Computed values

W2Cr2P3N (P3m1) by r2SCAN (remark: doubtful: it includes the strain energy of another functional's geometry) → E<sub>mix</sub> (ref. WCrN<sub>2</sub> and WCrP<sub>2</sub>, both P3m1) 103.1 meV atom⁻¹